- BaPtAl2 [R3m]: PBEsol (remark: without LO-TO splitting) ω_max(Γ) 356 cm-1